Computed values

With DFT (r2SCAN), we obtain for Mg5Ga4 (C2/m) a nearest neighbours (Ga–Ga) of 2.53 Å and a nearest neighbours (Mg–Ga) of 2.73 Å. With DFT (r2SCAN), we obtain for hexagonal Mn6Ga5 (P6_3/mmc) a nearest neighbours (Mn–Ga) of 2.58 Å. With DFT (r2SCAN), we obtain for LuCoSn (Pnma) a nearest neighbours (Co–Sn) of 2.61 Å and a nearest neighbours (Lu–Co) of 2.88 Å. Calculations on Pr2SmN3 (P-3m1) with DFT (r2SCAN) yield a nearest neighbours (Sm–N) of 2.55 Å and a nearest neighbours (Pr–N) of 2.60 Å. Calculations on rhombohedral Mg6RhGa12 (R-3) with DFT (r2SCAN) yield a nearest neighbours (Ga–Ga) of 2.51 Å, a nearest neighbours (Rh–Ga) of 2.60 Å and a nearest neighbours (Mg–Ga) of 2.76 Å. Calculations on tetragonal MnNi5Te (P4/mmm) with DFT (r2SCAN) yield a nearest neighbours (Mn–Ni) of 2.51 Å, a nearest neighbours (Ni–Ni) of 2.51 Å and a nearest neighbours (Ni–Te) of 2.56 Å. Calculations on Li3CmBi2 (P-3m1) with DFT (r2SCAN) yield a nearest neighbours (Li–Bi) of 2.80 Å, a nearest neighbours (Li–Li) of 2.91 Å and a nearest neighbours (Cm–Bi) of 3.27 Å. With r²SCAN+U, we obtain for tetragonal AcMoO4 (I4_1/a) a nearest neighbours (Mo–O) of 1.84 Å and a nearest neighbours (Ac–O) of 2.57 Å.